Simulation summary

HSE run on Nb on Hf's site in a stack of amorphous HfO2 and amorphous SiO2 between TiN(001) electrodes with 1.7 more O per nm², 2.6 Å from the electrode's outer plane at interface 1 (with the amorphous HfO2), at a site bonded to 1 N + 6 O, 8.6×10¹³ per cm² (remark: one site in one model; only its sign was checked against measurements) finished: ΔΦ_B,n (> 0 when the effective work function increases) = 0.01 eV
GGA-PBEsol run on interstitial H in a stack of amorphous SiO2 between TaN(001) electrodes with 4.0 more O per nm², 3.2 Å inside the electrode from interface 1, 8.0×10¹³ per cm² (remark: one site in one model; only its sign was checked against measurements) finished: ΔΦ_B,n (> 0 when the effective work function increases) = -0.06 eV
HSE run on interstitial C in a stack of monoclinic HfO2(010) between TiN(001) electrodes with 3.7 more O per nm², in the electrode's outer plane at interface 1, 9.4×10¹³ per cm² (remark: one site in one model; another form of the defect shifts it differently; only its sign was checked against measurements) finished: ΔΦ_B,n (> 0 when the effective work function increases) = 0.09 eV
LAK run on Ti_Hf in the Ru(0001)/a-HfO2/Ru(0001) stack, interface 1, 2.8 Å from the electrode's outermost plane, site bonded to 5 O and 3 Ru, 10.5×10¹³ /cm² (remark: one site in one model; includes a wider rearrangement of the stack; another form of the defect shifts it differently; only its sign was checked against measurements) finished: ΔΦ_B,n (> 0 when the effective work function increases) = 0.18 eV
HSE run on F_O in the Ru(0001)/a-Al2O3/Ru(0001) stack, in amorphous Al2O3, 4.3 Å from the outermost electrode layer at interface 1, site with 3 Al nearest neighbours, areal density 10.5×10¹³ cm⁻² (remark: one site in one model; another form of the defect shifts it differently; run without spin; only its sign was checked against measurements) finished: ΔΦ_B,n (> 0 when the effective work function increases) = -1.07 eV
HSE run on Hf on Mo's site in a stack of monoclinic HfO2(010) between Mo(110) electrodes with 5.6 more O per nm², outermost electrode layer at interface 1, site coordinated by 9 Mo + 2 O, 9.4×10¹³ cm⁻² (remark: one site in one model; only its sign was checked against measurements) finished: ΔΦ_B,n (> 0 when the effective work function increases) = 0.00 eV